formula	case	functional	remark	Pt 4f7/2 BE (vs. EF, one-point calibration to experiment) [eV]	Pt 4f7/2 BE shift from the substrate signal [eV]	Pt 4f7/2 initial-state shift vs. the substrate line [eV]	final-state contribution to the Pt 4f7/2 core-level shift relative to the substrate peak [eV]
clean Pt(111)	surface Pt atom (bonded to 9 Pt, and to C and Ni of the adsorbate; 0.2 Å above the adsorbate-free surface's top heavy atom; one of 2 alike) beside the adsorbed product of the step Ni(CO)4 → Ni(CO)3* + CO*, coverage 0.94 per nm²	r2SCAN ΔSCF on r2SCAN+rVV10 geometries	its lab check passed, but had no case like this; the program warned about the relaxation's electronic state; the product may have lower forms	71.89	0.83	0.50	0.33